Calculated properties

According to DFT-r2SCAN, Ba$_{3}$O$_{9}$Ru$_{2}$Y in P-3m1, No. 164 has a mean Bader basin volume (Ba) of 21.8 Å³, a mean Bader basin volume (Y) of 11.6 Å³, a mean Bader basin volume (Ru) of 10.1 Å³ and a mean Bader basin volume (O) of 12.5 Å³.

At the DFT-r2SCAN level, Ta2V3Al in R-3m shows a mean Bader basin volume (Ta) of 18.6 Å³, a mean Bader basin volume (V) of 13.4 Å³ and a mean Bader basin volume (Al) of 12.8 Å³.

According to DFT-r2SCAN, Sc2Ni3Pt3 in Pmmm has a mean Bader basin volume (Sc) of 9.2 Å³, a mean Bader basin volume (Ni) of 12.5 Å³ and a mean Bader basin volume (Pt) of 19.2 Å³.

According to DFT-r2SCAN, Ac$_{2}$CIN$_{3}$ in Cmmm, No. 65 has a mean Bader basin volume (Ac) of 24.2 Å³, a mean Bader basin volume (C) of 6.9 Å³, a mean Bader basin volume (N) of 18.3 Å³ and a mean Bader basin volume (I) of 41.7 Å³.

According to DFT-r2SCAN, Cu$_{2}$GaSTe$_{2}$ in Cc, No. 9 has a mean Bader basin volume (Cu) of 15.4 Å³, a mean Bader basin volume (Ga) of 16.3 Å³, a mean Bader basin volume (Te) of 34.5 Å³ and a mean Bader basin volume (S) of 24.3 Å³.

At the DFT-r2SCAN level, Ca$_{2}$O$_{7}$SrTi$_{2}$ in P4$_{2}$/mnm, No. 136 shows a mean Bader basin volume (Sr) of 15.3 Å³, a mean Bader basin volume (Ca) of 11.9 Å³, a mean Bader basin volume (Ti) of 6.7 Å³ and a mean Bader basin volume (O) of 13.4 Å³.

At the r²SCAN+rVV10 level, S$_{5}$SbY$_{5}$ in C2/m, No. 12 shows a mean Bader basin volume (Y) of 15.3 Å³, a mean Bader basin volume (Sb) of 36.6 Å³ and a mean Bader basin volume (S) of 31.3 Å³.

According to DFT-r2SCAN, BaSr2O3 in Immm has a mean Bader basin volume (Ba) of 23.9 Å³, a mean Bader basin volume (Sr) of 17.4 Å³ and a mean Bader basin volume (O) of 17.5 Å³.

At the DFT-r2SCAN level, GeP$_{2}$S$_{3}$Sc$_{6}$ in C2/m, No. 12 shows a mean Bader basin volume (Sc) of 10.8 Å³, a mean Bader basin volume (Ge) of 28.4 Å³, a mean Bader basin volume (P) of 26.9 Å³ and a mean Bader basin volume (S) of 25.8 Å³.

According to DFT-r2SCAN, ScZrCS in P63mc has a mean Bader basin volume (Sc) of 9.9 Å³, a mean Bader basin volume (Zr) of 12.5 Å³, a mean Bader basin volume (C) of 16.7 Å³ and a mean Bader basin volume (S) of 22.5 Å³.

At the DFT-r2SCAN level, AlAu$_{6}$Ba$_{2}$Zn in R-3m, No. 166 shows a mean Bader basin volume (Ba) of 27.8 Å³, a mean Bader basin volume (Au) of 28.0 Å³, a mean Bader basin volume (Zn) of 13.8 Å³ and a mean Bader basin volume (Al) of 6.1 Å³.

At the DFT-r2SCAN level, La2GaSi3 in Imm2 shows a mean Bader basin volume (La) of 22.7 Å³, a mean Bader basin volume (Ga) of 21.0 Å³ and a mean Bader basin volume (Si) of 22.2 Å³.

According to DFT-r2SCAN, Al$_{2}$CrZn in P4/mmm, No. 123 has a mean Bader basin volume (Cr) of 14.3 Å³, a mean Bader basin volume (Zn) of 16.9 Å³ and a mean Bader basin volume (Al) of 13.3 Å³.

At the r²SCAN+rVV10 level, Ba$_{8}$Sb$_{6}$Sr in R-3, No. 148 shows a mean Bader basin volume (Ba) of 32.5 Å³, a mean Bader basin volume (Sr) of 24.5 Å³ and a mean Bader basin volume (Sb) of 61.1 Å³.

At the DFT-r2SCAN level, AlCaYZn in P4mm, No. 99 shows a mean Bader basin volume (Ca) of 15.2 Å³, a mean Bader basin volume (Y) of 17.9 Å³, a mean Bader basin volume (Zn) of 29.5 Å³ and a mean Bader basin volume (Al) of 33.6 Å³.

At the r²SCAN+rVV10 level, Bi4SnS7 in P21/m shows a mean Bader basin volume (Bi) of 22.9 Å³, a mean Bader basin volume (Sn) of 22.5 Å³ and a mean Bader basin volume (S) of 27.2 Å³.

According to DFT-r2SCAN, BiInO4 in Cmmm has a mean Bader basin volume (Bi) of 12.9 Å³, a mean Bader basin volume (In) of 11.6 Å³ and a mean Bader basin volume (O) of 13.9 Å³.

At the r²SCAN+rVV10 level, CrCu$_{2}$Rb$_{2}$Te$_{4}$ in C2/m, No. 12 shows a mean Bader basin volume (Rb) of 27.8 Å³, a mean Bader basin volume (Cu) of 14.9 Å³, a mean Bader basin volume (Cr) of 12.5 Å³ and a mean Bader basin volume (Te) of 38.5 Å³.

At the r²SCAN+rVV10 level, azoimide (N$_{3}$H) in Cc, No. 9 shows a mean Bader basin volume (N) of 14.2 Å³ and a mean Bader basin volume (H) of 2.6 Å³.

According to r²SCAN+rVV10, Na$_{2}$Pb$_{2}$Se$_{6}$U in C2/m, No. 12 has a mean Bader basin volume (Na) of 9.8 Å³, a mean Bader basin volume (Pb) of 25.5 Å³, a mean Bader basin volume (U) of 18.9 Å³ and a mean Bader basin volume (Se) of 36.8 Å³.

At the DFT-r2SCAN level, Sc5InSi2 in I4/mcm shows a mean Bader basin volume (Sc) of 13.8 Å³, a mean Bader basin volume (In) of 42.0 Å³ and a mean Bader basin volume (Si) of 28.8 Å³.

At the DFT-r2SCAN level, Sr2ZnGa in P4/mmm shows a mean Bader basin volume (Sr) of 21.5 Å³, a mean Bader basin volume (Zn) of 35.7 Å³ and a mean Bader basin volume (Ga) of 38.3 Å³.

According to DFT-r2SCAN, Rb2RuTe3O12 in R-3m has a mean Bader basin volume (Rb) of 27.3 Å³, a mean Bader basin volume (Ru) of 10.6 Å³, a mean Bader basin volume (Te) of 8.6 Å³ and a mean Bader basin volume (O) of 14.1 Å³.

According to r²SCAN+rVV10, Cl$_{6}$LiRu in C2/m, No. 12 has a mean Bader basin volume (Li) of 3.6 Å³, a mean Bader basin volume (Ru) of 11.8 Å³ and a mean Bader basin volume (Cl) of 27.4 Å³.

At the DFT-r2SCAN level, Hf$_{4}$Ru$_{5}$Sc in P4/mmm, No. 123 shows a mean Bader basin volume (Sc) of 10.1 Å³, a mean Bader basin volume (Hf) of 12.8 Å³ and a mean Bader basin volume (Ru) of 21.3 Å³.

According to r²SCAN+rVV10, Br$_{3}$CaIn in Cmcm, No. 63 has a mean Bader basin volume (Ca) of 13.6 Å³, a mean Bader basin volume (In) of 30.0 Å³ and a mean Bader basin volume (Br) of 38.3 Å³.

According to DFT-r2SCAN, AlCa$_{4}$Cu$_{3}$ in Pmm2, No. 25 has a mean Bader basin volume (Ca) of 16.6 Å³, a mean Bader basin volume (Cu) of 33.2 Å³ and a mean Bader basin volume (Al) of 32.8 Å³.

According to DFT-r2SCAN, lithium zinc chloride (Li$_{2}$ZnCl$_{4}$) in Fd-3m, No. 227 has a mean Bader basin volume (Li) of 3.6 Å³, a mean Bader basin volume (Zn) of 12.6 Å³ and a mean Bader basin volume (Cl) of 29.4 Å³.

According to DFT-r2SCAN, AsSe$_{3}$Ta$_{3}$ in P6$_{3}$/m, No. 176 has a mean Bader basin volume (Ta) of 14.4 Å³, a mean Bader basin volume (As) of 20.6 Å³ and a mean Bader basin volume (Se) of 26.6 Å³.

At the DFT-r2SCAN level, C$_{3}$N$_{6}$Na$_{5}$ in Im-3m, No. 229 shows a mean Bader basin volume (Na) of 8.7 Å³, a mean Bader basin volume (C) of 7.4 Å³ and a mean Bader basin volume (N) of 19.7 Å³.

At the DFT-r2SCAN level, Se$_{2}$Ta$_{2}$Te in P2$_{1}$/m, No. 11 shows a mean Bader basin volume (Ta) of 15.1 Å³, a mean Bader basin volume (Te) of 29.5 Å³ and a mean Bader basin volume (Se) of 25.0 Å³.

At the DFT-r2SCAN level, AuCaGaMg in Cmc2$_{1}$, No. 36 shows a mean Bader basin volume (Ca) of 14.7 Å³, a mean Bader basin volume (Mg) of 8.4 Å³, a mean Bader basin volume (Au) of 35.0 Å³ and a mean Bader basin volume (Ga) of 27.4 Å³.